AgAlBr3Cl [P1]
functional: r2SCAN+rVV10 shifted to the HSE06 gap
long-wavelength index of refraction: 1.80
electronic part of the relative permittivity (ε_el): 3.22
n(589 nm): 1.83
long-wavelength Δn: 0.031
refractive-index anisotropy at 589 nm: 0.035
Abbe number: 35